Simulation summary

With transition-state theory on ωB97M-V//r2SCAN+rVV10, we obtain for the reaction C2H5O* → C2H4 + O* + H* at a full inhibitor layer of ethanol (bound by EtOH + OH* → C2H5O* + H2O; 4.5 per nm²) on hydroxylated m-ZrO2(-111), bridging OH coverage 4.5 nm⁻² (slab cell with a surface area of 1.33 nm²) (remark: r2SCAN+rVV10 missed its lab check on layers' densities and losses) a log₁₀ of the net reaction rate per surface site (s⁻¹) at 150 °C, side reactions ignored of -7.7, a log₁₀ of the net reaction rate per surface site (s⁻¹) at 250 °C, side reactions ignored of -3.8, a log₁₀ of the net reaction rate per surface site (s⁻¹) at 350 °C, side reactions ignored of -1.1 and a log₁₀ of the net reaction rate per surface site (s⁻¹) at 450 °C, side reactions ignored of 0.8.